First-principles data

Sr₄ZnGa (P1̄) by r2SCAN -> Zn–Zn nearest-neighbor distance 2.62 Å, NN Sr–Ga separation 3.23 Å
RbScSe₂ (P6₃/mmc) by r2SCAN with spin–orbit coupling -> VB spin splitting 0.00 meV, k-linear spin-splitting coefficient of the valence band 0.00 eV Å, spin-orbit-induced spin splitting in the conduction band 0.00 meV, CB spin-splitting coefficient α 0.00 eV Å
La₂Rh₄PdSn₃ (P4̄m2) by r2SCAN -> free-carrier plasma energy without interband screening 2.64 eV, minimum Drude plasma frequency over polarization directions 1.87 eV, energy of the lowest-lying plasmon 11.64 eV, Q_LSP (−ε′/ε″) at 633 nm 0.13, solar absorptance of an opaque sample 44 %, T_lum (film thickness 10 nm) 29 %
Hf₂VFe₅B₂ (P4/mbm) by r2SCAN -> 5d-projected electron count per Hf site in the occupied bands 3.1, occupied Hf 5d band center relative to the Fermi level -2.67 eV, 3d-projected electron count per V site in the occupied bands 3.8, occupied V 3d band center relative to the Fermi level -2.12 eV, 3d-projected electron count per Fe site in the occupied bands 6.9, occupied Fe 3d band center relative to the Fermi level -1.74 eV
InWOF₂ (P4/mmm) by HSE06 -> computed bandgap energy 0.34 eV
Ta₃SiS₆ (P6₃/mcm) by r2SCAN -> interband part of Im ε(ω) at a photon energy of 3 eV 13, interband part of Im ε(ω) at a photon energy of 5 eV 15
Ga₄SnSb₂Te (I4̄2m) by r2SCAN+rVV10 -> elastic stiffness constant C11 79.0 GPa, elastic stiffness constant C12 38.0 GPa, elastic stiffness constant C13 36.3 GPa, elastic stiffness constant C33 79.4 GPa, elastic stiffness constant C44 38.5 GPa, elastic stiffness constant C66 40.0 GPa
NbAuZn₄ (P6/mmm) by r2SCAN -> ratio of absorption cross-section to particle volume for a small sphere suspended in water at wavelengths of 400 to 700 nm 15 μm²/μm³, ratio of absorption cross-section to particle volume for a small sphere suspended in water at wavelengths of 700 to 1350 nm 6.6 μm²/μm³